Relaxed structures from a DFT study of a Si dangling bond (backed by three O) near the interface of SiO2 on Si(001) (model 4)

They can include metastable forms and reference structures, such as a clean host or a free molecule. Learned potentials proposed many of the starting structures, and made any amorphous part.

A reaction's end (H7O109Si165, charge +1), relaxed in r2SCAN:
281
Lattice="11.5491 0 0 0 11.5491 0 0.6552 -0.0234 34.7783" pbc="T T T"
Si 10.503 0.015 0.224
O 7.767 7.348 0.251
Si 6.178 11.212 0.362
O 9.936 1.505 0.521
Si 6.213 7.725 0.541
Si 1.323 0.006 0.771
Si 1.334 3.953 0.793
O 6.25 1.202 0.891
Si 10.493 4.206 0.926
Si 1.497 7.693 1.049
O 5.554 6.347 1.084
Si 10.652 7.715 1.053
O 9.709 10.76 1.389
O 5.916 3.774 1.663
Si 1.877 1.952 2.017
Si 9.831 2.268 2.005
Si 6.009 9.551 2.022
Si 5.984 2.2 2.165
Si 1.998 5.726 2.226
Si 1.952 9.696 2.15
Si 5.857 5.299 2.292
Si 9.958 5.919 2.35
Si 9.889 9.451 2.361
Si 3.92 1.884 3.329
Si 4.011 9.6 3.348
Si 7.936 1.948 3.442
Si 0.092 1.923 3.528
Si 7.885 5.726 3.478
Si 7.851 9.509 3.514
Si 3.934 5.634 3.577
Si 0.212 9.632 3.728
Si 0.226 5.755 3.759
Si 3.99 7.671 4.789
Si 4.006 11.521 4.751
Si 7.898 11.522 4.784
Si 3.933 3.707 4.882
Si 7.916 3.818 4.877
Si 7.822 7.618 4.891
Si 0.164 0.044 4.961
Si 0.151 3.779 4.981
Si 0.208 7.694 5.042
Si 5.942 11.54 6.139
Si 5.925 3.789 6.177
Si 5.887 7.657 6.21
Si 2.137 11.537 6.237
Si 2.082 3.758 6.312
Si 9.774 3.811 6.304
Si 2.159 7.681 6.303
Si 9.756 7.66 6.265
Si 9.758 11.527 6.253
Si 5.923 9.609 7.539
Si 5.943 1.886 7.565
Si 9.763 1.882 7.638
Si 2.118 5.723 7.621
Si 5.907 5.718 7.557
Si 9.779 5.745 7.628
Si 2.124 9.619 7.629
Si 9.765 9.59 7.603
Si 2.112 1.862 7.667
Si 7.832 5.741 8.938
Si 7.832 9.586 8.937
Si 4.051 1.899 8.985
Si 7.838 1.894 8.976
Si 11.703 1.869 8.982
Si 0.17 5.736 8.96
Si 4.031 5.718 8.981
Si 4.048 9.612 8.984
Si 11.707 9.582 8.953
Si 7.85 3.839 10.32
Si 11.711 3.815 10.328
Si 4.038 7.653 10.327
Si 7.844 7.657 10.307
Si 11.718 7.651 10.322
Si 4.044 11.537 10.349
Si 7.839 11.498 10.302
Si 11.684 11.496 10.329
Si 4.043 3.817 10.365
Si 2.086 3.809 11.691
Si 5.971 3.842 11.729
Si 9.775 3.846 11.686
Si 2.099 7.629 11.678
Si 5.954 7.644 11.709
Si 9.778 7.658 11.67
Si 2.078 11.497 11.652
Si 5.967 11.528 11.711
Si 9.744 11.514 11.674
Si 2.055 1.864 13.009
Si 9.721 1.91 13.018
Si 2.096 9.567 12.998
Si 5.929 9.584 13.032
Si 9.77 9.585 13.02
Si 6.03 1.915 13.066
Si 2.099 5.717 13.086
Si 5.982 5.744 13.131
Si 9.788 5.76 13.085
Si 4.041 1.802 14.266
Si 11.634 1.886 14.339
Si 11.724 9.608 14.337
Si 3.997 9.508 14.375
Si 7.846 9.618 14.374
Si 7.909 1.995 14.548
Si 4.03 5.696 14.462
Si 7.909 5.787 14.533
Si 11.712 5.767 14.458
Si 3.982 3.656 15.662
Si 11.632 3.777 15.741
Si 4.059 11.453 15.654
Si 11.705 11.524 15.702
Si 3.989 7.631 15.815
Si 7.837 7.773 15.819
Si 11.694 7.754 15.773
Si 7.921 11.516 15.753
Si 8.033 3.94 16.035
Si 2.134 0.302 16.904
Si 2.042 3.368 16.875
Si 5.973 0.039 17.023
Si 9.775 8.143 17.092
Si 9.832 11.258 17.095
O 6.823 3.977 17.182
Si 5.912 7.592 17.168
Si 2.04 7.727 17.156
Si 5.463 3.116 17.371
Si 9.963 3.962 17.413
O 2.098 1.841 17.506
O 5.883 1.568 17.586
O 9.834 9.7 17.636
H 5.94 6.255 17.818
O 2.034 4.34 18.18
O 2.237 10.941 18.253
O 9.88 0.705 18.406
O 9.755 7.205 18.433
O 6.044 10.634 18.362
Si 1.864 5.898 18.583
O 4.722 3.409 18.816
Si 2.454 9.424 18.788
Si 5.587 9.154 18.873
Si 9.778 2.224 18.991
Si 10.358 5.788 18.965
O 4.001 9.226 19.228
O 0.397 5.99 19.279
O 3.113 6.15 19.574
O 8.347 2.365 19.775
O 10.95 2.468 20.12
H 2.744 1.402 20.239
O 1.619 9.48 20.193
Si 4.634 2.914 20.324
O 6.324 8.776 20.281
H 10.123 9.618 20.314
O 9.666 5.529 20.413
O 3.589 1.557 20.716
O 1.011 0.539 20.809
O 5.425 6.322 20.763
O 5.96 2.233 20.869
Si 3.925 5.75 20.887
Si 7.538 2.414 21.164
O 4.027 4.132 21.16
Si 6.325 7.548 21.341
Si 11.651 1.774 21.392
Si 1.359 10.566 21.357
O 7.828 7.042 21.547
Si 9.308 6.43 21.717
Si 10.314 9.263 21.722
O 7.693 3.822 21.944
O 10.358 7.647 21.909
O 3.079 6.366 22.091
O 8.012 1.258 22.192
O 0.977 2.854 22.241
O 2.742 10.923 22.175
Si 3.617 0.716 22.35
O 11.724 9.937 22.251
O 10.608 1.083 22.389
H 5.02 0.419 22.567
O 9.067 9.87 22.565
O 5.678 7.968 22.76
O 9.347 5.474 23.037
Si 9.267 1.365 23.234
Si 8.443 4.169 23.347
O 3.042 1.821 23.35
Si 1.882 2.96 23.607
Si 2.829 6.01 23.637
O 9.323 2.882 23.803
O 2.538 4.419 23.792
O 1.538 6.886 24.065
Si 8.723 10.238 24.101
Si 5.394 7.536 24.293
O 9.15 0.241 24.371
O 4.194 6.447 24.408
O 7.138 10.146 24.35
O 7.351 4.439 24.503
O 1.045 2.607 24.94
O 6.751 6.924 24.945
O 9.54 9.207 25.018
O 5.029 8.861 25.148
Si 0.904 7.08 25.535
Si 6.108 9.999 25.59
Si 7.236 5.558 25.661
O 11.161 6.116 25.742
O 5.21 2.402 25.898
O 11.951 8.597 25.855
O 5.297 11.367 25.855
H 5.434 3.282 26.223
Si 10.448 9.039 26.342
O 8.651 5.665 26.406
Si 0.926 2.294 26.533
O 2.104 6.577 26.492
Si 5.5 1.112 26.818
O 11.259 1.27 26.784
O 6.125 5.114 26.765
Si 10.05 6.245 26.93
O 6.991 9.548 26.883
O 2.285 1.576 27.008
O 10.356 10.403 27.154
O 9.878 7.826 27.258
O 7.011 1.054 27.381
O 0.706 3.627 27.413
Si 10.64 0.253 27.881
O 2.705 10.687 27.92
Si 2.597 6.593 28.026
O 4.525 1.032 28.127
Si 5.724 5.917 28.135
O 4.132 6.12 28.132
Si 2.94 0.723 28.208
O 10.577 5.45 28.232
O 6.57 7.295 28.208
O 4.869 9.236 28.232
Si 6.444 8.91 28.273
O 9.337 0.961 28.49
O 2.46 8.116 28.523
Si 11.918 4.627 28.646
Si 3.356 9.436 28.707
Si 7.806 1.346 28.752
O 1.632 5.621 28.872
O 7.617 2.913 29.11
O 11.627 11.445 29.1
O 6.174 5.077 29.417
O 7.231 9.522 29.538
O 2.288 1.096 29.658
O 7.232 0.522 30.01
O 11.662 3.875 30.035
Si 6.728 3.757 30.155
Si 0.938 0.45 30.346
O 3.435 9.759 30.268
O 5.438 2.951 30.72
Si 7.301 10.628 30.736
H 7.173 6.811 30.822
O 11.592 1.531 31.133
O 7.65 4.225 31.399
O 1.319 10.795 31.362
Si 11.656 3.112 31.459
O 6.881 7.461 31.465
Si 2.54 9.76 31.6
O 8.674 10.586 31.604
O 6.029 10.504 31.72
O 2.013 8.276 31.993
Si 5.002 2.595 32.249
O 4.356 7.094 32.222
O 4.517 1.07 32.323
O 1.441 3.29 32.33
O 10.435 3.638 32.364
Si 5.907 7.003 32.668
O 3.586 10.222 32.737
Si 4.934 11.108 32.742
O 3.903 3.638 32.783
O 2.195 5.711 32.785
Si 2.868 7.179 32.844
Si 7.179 4.198 32.967
O 9.539 8.728 33.147
Si 9.217 10.312 33.113
O 6.31 2.847 33.182
Si 2.448 4.162 33.237
O 6.247 5.5 33.17
O 10.047 6.113 33.267
O 10.603 11.076 33.532
Si 10.008 4.516 33.667
O 6.14 8.037 33.9
O 8.443 4.164 33.95
Si 9.778 7.472 34.134
O 8.088 10.798 34.178
H 2.744 0.064 34.296
O 5.479 11.101 34.252
O 2.923 7.661 34.379

A reaction's end (H7O109Si165, charge +1), relaxed in r2SCAN:
281
Lattice="11.5491 0 0 0 11.5491 0 0.6552 -0.0234 34.7783" pbc="T T T"
Si 10.507 0.014 0.221
O 7.771 7.351 0.248
Si 6.182 11.211 0.36
O 9.94 1.504 0.522
Si 6.217 7.725 0.541
Si 1.327 0.005 0.769
Si 1.337 3.954 0.789
O 6.255 1.201 0.889
Si 10.495 4.205 0.926
Si 1.502 7.694 1.048
O 5.562 6.345 1.084
Si 10.657 7.714 1.054
O 9.713 10.756 1.384
O 5.923 3.773 1.663
Si 1.881 1.952 2.014
Si 9.836 2.266 2.006
Si 6.015 9.551 2.022
Si 5.99 2.199 2.164
Si 2.003 5.725 2.224
Si 1.957 9.696 2.15
Si 5.864 5.298 2.292
Si 9.963 5.918 2.35
Si 9.895 9.451 2.36
Si 3.925 1.883 3.327
Si 4.017 9.599 3.348
Si 7.942 1.946 3.441
Si 0.099 1.922 3.528
Si 7.892 5.725 3.48
Si 7.858 9.508 3.514
Si 3.939 5.632 3.576
Si 0.218 9.632 3.728
Si 0.233 5.755 3.759
Si 3.996 7.67 4.788
Si 4.013 11.521 4.75
Si 7.905 11.521 4.785
Si 3.939 3.705 4.881
Si 7.923 3.816 4.877
Si 7.83 7.618 4.892
Si 0.172 0.043 4.962
Si 0.159 3.778 4.981
Si 0.215 7.694 5.042
Si 5.949 11.539 6.138
Si 5.932 3.787 6.176
Si 5.894 7.655 6.209
Si 2.145 11.536 6.237
Si 2.089 3.755 6.312
Si 9.782 3.808 6.305
Si 2.166 7.68 6.303
Si 9.764 7.659 6.266
Si 9.766 11.525 6.255
Si 5.931 9.608 7.539
Si 5.951 1.883 7.566
Si 9.772 1.88 7.64
Si 2.126 5.721 7.62
Si 5.914 5.716 7.555
Si 9.787 5.743 7.628
Si 2.133 9.617 7.63
Si 9.775 9.588 7.606
Si 2.121 1.86 7.668
Si 7.839 5.738 8.935
Si 7.839 9.584 8.938
Si 4.06 1.896 8.987
Si 7.845 1.89 8.977
Si 11.713 1.867 8.985
Si 0.18 5.733 8.96
Si 4.04 5.716 8.98
Si 0.169 9.581 8.957
Si 4.058 9.61 8.985
Si 7.858 3.836 10.319
Si 11.721 3.813 10.33
Si 4.048 7.65 10.326
Si 11.729 7.647 10.323
Si 7.851 7.653 10.305
Si 7.847 11.495 10.305
Si 11.696 11.495 10.334
Si 4.052 3.815 10.366
Si 4.054 11.534 10.351
Si 2.098 3.808 11.693
Si 5.981 3.838 11.73
Si 9.782 3.844 11.684
Si 2.113 7.626 11.679
Si 5.962 7.638 11.71
Si 9.785 7.652 11.665
Si 2.092 11.497 11.659
Si 5.976 11.524 11.716
Si 9.753 11.509 11.676
Si 2.071 1.866 13.017
Si 9.728 1.909 13.016
Si 2.108 9.563 13.001
Si 5.937 9.576 13.034
Si 9.78 9.575 13.017
Si 6.037 1.912 13.07
Si 2.117 5.715 13.089
Si 5.992 5.739 13.134
Si 9.796 5.757 13.082
Si 4.055 1.805 14.283
Si 11.642 1.886 14.333
Si 11.732 9.599 14.335
Si 11.723 5.771 14.448
Si 4.008 9.499 14.381
Si 7.856 9.607 14.371
Si 7.919 1.988 14.548
Si 4.047 5.688 14.474
Si 7.92 5.784 14.535
Si 4.002 3.654 15.695
Si 11.654 3.784 15.725
Si 4.062 11.446 15.656
Si 7.926 11.504 15.746
Si 11.707 11.521 15.686
Si 4 7.622 15.824
Si 11.711 7.747 15.776
Si 7.85 7.769 15.826
Si 8.046 3.935 16.035
Si 2.128 0.279 16.896
Si 2.048 3.351 16.877
Si 5.978 0.031 17.017
Si 9.792 8.143 17.094
Si 9.838 11.255 17.084
O 6.845 3.975 17.192
Si 5.925 7.593 17.179
Si 2.052 7.691 17.169
Si 5.491 3.109 17.403
Si 9.992 3.978 17.394
O 2.084 1.819 17.472
O 5.918 1.561 17.58
O 9.847 9.701 17.635
H 5.956 6.257 17.831
O 2.035 4.298 18.201
O 2.202 10.887 18.215
O 9.868 0.714 18.392
O 9.783 7.21 18.44
O 6.044 10.642 18.368
Si 1.874 5.86 18.596
Si 2.446 9.396 18.792
O 4.826 3.371 18.894
Si 5.586 9.162 18.879
Si 9.803 2.238 18.955
Si 10.372 5.788 18.968
O 4 9.217 19.226
O 0.41 5.966 19.3
O 3.135 6.092 19.578
O 8.319 2.428 19.684
O 10.875 2.466 20.172
O 1.606 9.445 20.189
O 6.33 8.821 20.296
H 10.117 9.608 20.321
Si 4.505 2.858 20.359
O 9.653 5.531 20.408
O 5.438 6.37 20.744
O 0.881 0.472 20.774
O 3.587 1.605 20.785
O 5.998 2.106 20.916
Si 3.963 5.753 20.896
Si 7.662 2.453 21.126
O 4.146 4.151 21.216
Si 6.328 7.585 21.346
Si 1.334 10.555 21.335
Si 11.66 1.753 21.393
H 5.768 1.315 21.466
O 7.827 7.064 21.549
Si 9.3 6.437 21.71
Si 10.316 9.258 21.729
O 7.664 3.839 21.922
O 10.354 7.64 21.918
O 8.09 1.27 22.124
O 3.096 6.365 22.089
O 2.705 10.947 22.143
Si 3.525 0.785 22.24
O 0.998 2.845 22.217
O 11.727 9.9 22.261
H 4.94 0.428 22.531
O 10.657 1.115 22.481
O 9.064 9.878 22.563
O 5.674 7.985 22.767
O 9.325 5.473 23.026
Si 9.289 1.375 23.258
Si 8.405 4.191 23.349
O 3.017 1.793 23.389
Si 1.877 2.949 23.602
Si 2.828 6.001 23.631
O 9.256 2.894 23.815
O 2.538 4.413 23.782
O 1.535 6.877 24.055
Si 8.704 10.234 24.097
Si 5.377 7.55 24.297
O 7.119 10.133 24.339
O 9.095 0.249 24.376
O 4.19 6.448 24.408
O 7.292 4.472 24.474
O 1.015 2.633 24.933
O 6.739 6.951 24.958
O 9.531 9.216 25.015
O 5.004 8.872 25.153
Si 0.899 7.075 25.524
Si 6.093 10.003 25.587
Si 7.212 5.576 25.656
O 11.155 6.109 25.731
O 11.941 8.589 25.846
O 5.3 11.379 25.849
O 5.23 2.414 25.888
H 5.427 3.295 26.227
Si 10.441 9.036 26.336
O 8.643 5.652 26.374
Si 0.912 2.299 26.521
O 2.099 6.578 26.485
Si 5.501 1.123 26.813
O 11.248 1.266 26.772
O 6.111 5.125 26.764
Si 10.038 6.238 26.912
O 6.982 9.55 26.876
O 2.274 1.583 26.993
O 9.86 7.817 27.24
O 10.354 10.396 27.156
O 7.008 1.057 27.385
O 0.691 3.623 27.417
Si 10.638 0.251 27.876
O 2.704 10.696 27.912
Si 2.584 6.599 28.02
O 4.517 1.05 28.114
Si 5.711 5.923 28.139
O 4.119 6.124 28.139
Si 2.933 0.734 28.194
O 10.557 5.446 28.219
O 6.56 7.299 28.207
O 4.864 9.242 28.228
Si 6.438 8.915 28.269
O 9.335 0.958 28.487
O 2.451 8.125 28.512
Si 11.901 4.631 28.641
Si 3.35 9.444 28.7
Si 7.806 1.348 28.754
O 1.611 5.632 28.863
O 7.62 2.916 29.111
O 11.628 11.448 29.094
O 6.168 5.076 29.413
O 7.228 9.527 29.532
O 2.285 1.106 29.647
O 7.234 0.525 30.013
O 11.647 3.889 30.036
Si 6.727 3.76 30.153
Si 0.939 0.458 30.338
O 3.429 9.763 30.261
O 5.44 2.951 30.718
Si 7.302 10.629 30.734
H 7.19 6.808 30.835
O 11.591 1.539 31.124
O 7.647 4.235 31.397
O 1.321 10.806 31.358
Si 11.651 3.119 31.456
O 6.885 7.464 31.466
Si 2.539 9.766 31.596
O 8.676 10.583 31.601
O 6.031 10.503 31.718
O 2.011 8.283 31.991
Si 5.003 2.596 32.247
O 4.358 7.108 32.218
O 4.521 1.071 32.323
O 1.438 3.3 32.324
O 10.429 3.635 32.367
Si 5.908 7.01 32.668
O 3.586 10.225 32.731
Si 4.936 11.109 32.74
O 3.901 3.638 32.777
O 2.2 5.717 32.781
Si 2.869 7.187 32.842
Si 7.177 4.205 32.966
O 9.547 8.729 33.145
Si 9.22 10.312 33.11
O 6.31 2.852 33.181
Si 2.448 4.166 33.232
O 6.242 5.505 33.168
O 10.053 6.114 33.267
O 10.606 11.079 33.528
Si 10.008 4.518 33.668
O 6.141 8.04 33.903
O 8.44 4.173 33.95
Si 9.784 7.473 34.133
O 8.091 10.797 34.174
H 2.749 0.062 34.295
O 5.482 11.1 34.251
O 2.925 7.666 34.377

A reaction's end (H7O109Si165, charge +1), relaxed in r2SCAN:
281
Lattice="11.5491 0 0 0 11.5491 0 0.6552 -0.0234 34.7783" pbc="T T T"
Si 10.507 0.018 0.226
O 7.763 7.353 0.246
Si 6.183 11.213 0.366
O 9.937 1.508 0.52
Si 6.21 7.729 0.543
Si 1.326 0.009 0.769
Si 1.339 3.957 0.799
O 6.253 1.204 0.891
Si 10.496 4.209 0.93
Si 1.495 7.694 1.048
O 5.554 6.351 1.089
Si 10.65 7.716 1.051
O 9.713 10.764 1.39
O 5.913 3.776 1.662
Si 1.878 1.954 2.018
Si 9.832 2.269 2.006
Si 6.01 9.554 2.024
Si 1.952 9.697 2.147
Si 5.985 2.203 2.164
Si 1.998 5.73 2.23
Si 5.857 5.3 2.293
Si 9.957 5.921 2.351
Si 9.889 9.453 2.36
Si 3.92 1.885 3.328
Si 4.01 9.601 3.346
Si 7.936 1.95 3.44
Si 0.092 1.923 3.527
Si 7.885 5.727 3.478
Si 7.852 9.51 3.513
Si 3.933 5.635 3.579
Si 0.213 9.632 3.726
Si 0.224 5.757 3.761
Si 4.004 11.522 4.749
Si 3.988 7.673 4.788
Si 7.896 11.524 4.781
Si 3.93 3.707 4.881
Si 7.914 3.819 4.875
Si 7.821 7.619 4.889
Si 0.162 0.044 4.959
Si 0.149 3.779 4.98
Si 0.207 7.696 5.042
Si 5.939 11.541 6.134
Si 5.922 3.789 6.173
Si 5.884 7.658 6.206
Si 2.135 11.538 6.234
Si 2.079 3.757 6.31
Si 9.772 3.811 6.303
Si 2.157 7.682 6.302
Si 9.754 7.66 6.263
Si 9.756 11.528 6.25
Si 5.92 9.61 7.534
Si 5.94 1.885 7.561
Si 9.759 1.882 7.636
Si 2.114 5.723 7.617
Si 5.902 5.719 7.551
Si 9.775 5.745 7.625
Si 2.121 9.62 7.627
Si 9.762 9.591 7.6
Si 2.108 1.862 7.665
Si 7.825 5.74 8.931
Si 7.827 9.587 8.931
Si 11.703 9.583 8.949
Si 4.048 1.898 8.981
Si 7.832 1.893 8.972
Si 11.699 1.869 8.98
Si 4.029 5.717 8.975
Si 11.716 5.736 8.956
Si 4.046 9.612 8.98
Si 7.841 3.838 10.313
Si 11.705 3.815 10.324
Si 4.036 7.651 10.319
Si 7.836 7.657 10.298
Si 11.713 7.651 10.316
Si 4.041 11.536 10.345
Si 7.832 11.497 10.296
Si 11.679 11.496 10.326
Si 4.039 3.816 10.36
Si 2.074 11.497 11.647
Si 2.083 3.808 11.683
Si 5.965 3.838 11.726
Si 9.765 3.847 11.677
Si 2.098 7.629 11.668
Si 5.948 7.641 11.704
Si 9.768 7.657 11.657
Si 5.962 11.527 11.708
Si 9.736 11.512 11.669
Si 2.051 1.865 13.003
Si 9.707 1.912 13.008
Si 2.094 9.565 12.99
Si 5.921 9.582 13.026
Si 9.758 9.58 13.01
Si 6.021 1.911 13.066
Si 2.097 5.718 13.074
Si 5.978 5.742 13.127
Si 9.776 5.763 13.073
Si 4.032 1.804 14.269
Si 11.624 1.889 14.319
Si 11.716 9.597 14.318
Si 11.704 5.768 14.435
Si 3.991 9.512 14.373
Si 7.835 9.611 14.369
Si 7.903 1.991 14.545
Si 4.026 5.694 14.454
Si 7.904 5.782 14.532
Si 3.989 3.661 15.661
Si 11.634 3.784 15.714
Si 4.045 11.454 15.661
Si 7.903 11.508 15.745
Si 11.69 11.519 15.664
Si 3.983 7.631 15.804
Si 11.685 7.744 15.758
Si 7.821 7.769 15.82
Si 8.032 3.935 16.037
Si 2.101 0.304 16.884
Si 2.039 3.376 16.854
Si 5.96 0.056 17.026
Si 2.032 7.709 17.14
Si 9.767 8.129 17.081
Si 9.826 11.238 17.061
O 6.829 3.991 17.184
Si 5.893 7.602 17.175
Si 5.46 3.139 17.386
Si 9.98 3.956 17.399
O 2.056 1.844 17.453
O 5.895 1.588 17.574
O 9.835 9.687 17.621
H 5.92 6.267 17.829
O 2.014 4.342 18.162
O 2.136 10.937 18.235
O 9.888 0.68 18.375
O 9.754 7.194 18.428
O 6.028 10.649 18.364
Si 1.868 5.892 18.585
Si 2.42 9.427 18.742
O 4.715 3.443 18.808
Si 5.554 9.176 18.873
Si 9.843 2.197 18.958
Si 10.367 5.78 18.957
O 3.96 9.261 19.212
O 0.401 5.996 19.284
O 3.113 6.137 19.582
O 8.485 2.372 19.838
O 11.105 2.358 20.023
O 1.545 9.47 20.151
Si 4.618 2.871 20.308
O 6.288 8.8 20.284
H 10.187 9.653 20.332
O 9.676 5.515 20.409
O 3.61 1.608 20.615
O 5.434 6.335 20.749
O 6.025 2.256 20.75
Si 3.949 5.724 20.882
O 1.246 0.653 21.215
Si 7.555 2.429 21.15
O 4.076 4.125 21.168
Si 6.326 7.56 21.328
Si 11.621 1.875 21.447
Si 1.444 10.415 21.428
O 7.843 7.071 21.506
Si 9.305 6.428 21.7
Si 10.33 9.252 21.732
Si 2.877 0.909 21.845
O 7.699 3.833 21.946
O 10.37 7.639 21.893
O 3.106 6.355 22.093
O 2.907 10.83 22.055
O 7.968 1.27 22.213
O 10.549 1.079 22.309
O 0.795 3.032 22.312
O 11.762 9.899 22.301
H 5.366 0.319 22.614
O 9.095 9.874 22.569
O 5.707 7.963 22.765
O 9.338 5.492 23.032
H 5.092 0.623 23.237
Si 9.238 1.369 23.22
O 2.811 1.788 23.183
Si 8.451 4.173 23.343
Si 1.803 3.021 23.624
Si 2.861 6.013 23.639
O 9.349 2.886 23.778
O 2.559 4.422 23.816
O 1.569 6.889 24.072
Si 8.751 10.238 24.109
Si 5.427 7.531 24.297
O 9.178 0.246 24.362
O 4.223 6.445 24.414
O 7.173 10.139 24.37
O 7.378 4.422 24.52
O 6.785 6.913 24.943
O 1.025 2.647 24.979
O 9.589 9.212 25.01
O 5.064 8.85 25.163
Si 0.931 7.071 25.544
Si 6.135 9.992 25.605
Si 7.26 5.55 25.669
O 11.18 6.114 25.745
O 5.206 2.388 25.875
O 11.986 8.589 25.865
O 5.324 11.356 25.878
H 5.428 3.274 26.187
Si 10.483 9.04 26.343
O 8.673 5.66 26.42
O 2.123 6.553 26.502
Si 0.924 2.309 26.569
Si 5.511 1.117 26.819
O 11.25 1.294 26.815
O 6.141 5.111 26.766
Si 10.071 6.248 26.936
O 7.02 9.545 26.899
O 2.283 1.574 27.014
O 10.39 10.407 27.147
O 9.898 7.83 27.254
O 7.022 1.091 27.384
O 0.727 3.637 27.458
Si 10.65 0.249 27.897
O 2.73 10.691 27.921
Si 2.618 6.591 28.035
O 4.534 1.05 28.125
Si 5.743 5.91 28.14
O 4.151 6.113 28.144
Si 2.952 0.728 28.212
O 10.598 5.469 28.246
O 6.586 7.289 28.208
O 4.895 9.241 28.249
Si 6.468 8.903 28.286
O 9.334 0.923 28.514
O 2.484 8.121 28.509
Si 11.934 4.647 28.679
Si 3.377 9.44 28.71
Si 7.811 1.341 28.767
O 1.651 5.638 28.9
O 7.655 2.905 29.147
O 11.645 11.438 29.107
O 6.196 5.065 29.415
O 7.256 9.506 29.553
O 2.3 1.099 29.663
O 7.211 0.508 30.006
O 11.667 3.905 30.069
Si 6.746 3.755 30.171
O 3.436 9.76 30.272
Si 0.95 0.454 30.353
O 5.453 2.947 30.726
Si 7.306 10.621 30.742
H 7.216 6.773 30.869
O 11.595 1.539 31.125
O 7.651 4.241 31.42
O 1.33 10.805 31.375
Si 11.652 3.115 31.478
O 6.883 7.442 31.472
Si 2.545 9.76 31.606
O 8.681 10.599 31.609
O 6.036 10.486 31.727
O 2.011 8.276 31.993
O 4.356 7.098 32.219
O 4.529 1.06 32.319
Si 5.007 2.588 32.251
O 1.431 3.28 32.36
O 10.422 3.626 32.379
Si 5.903 7.001 32.676
O 3.592 10.215 32.743
Si 4.941 11.1 32.745
O 3.899 3.626 32.775
O 2.2 5.705 32.777
Si 2.866 7.176 32.842
Si 7.173 4.201 32.986
O 9.541 8.73 33.144
Si 9.222 10.315 33.116
O 6.309 2.846 33.192
Si 2.452 4.159 33.244
O 6.234 5.498 33.188
O 10.043 6.111 33.267
O 10.609 11.077 33.534
Si 10.003 4.516 33.678
O 6.132 8.039 33.905
O 8.437 4.17 33.97
Si 9.777 7.473 34.132
O 8.093 10.798 34.182
H 2.745 0.069 34.293
O 5.484 11.1 34.256
O 2.92 7.654 34.377
